Crystal; Space group; Theory; Energy offset between the first and second valence bands [eV]
orthorhombic SrAg₂Ta₂O₇; Immm; DFT-r2SCAN; 0.16